Computed values

Calculations on the step in which adsorbed CH3C(O)O and adsorbed O react to give adsorbed CH2C(O)O and adsorbed OH on Ru(0001) with RPBE//rev-vdW-DF2 (remark: not checked against measurements) yield a reaction energy (each species adsorbed separately) of 1.13 eV.